First-principles data

Crystal	Symmetry	System	Functional	Frequency below which phonons contribute 50% of κ$_L$ [cm^-1]
ZnGe(PO$_4$)$_2$	C2/m	at 300 K	r²SCAN	147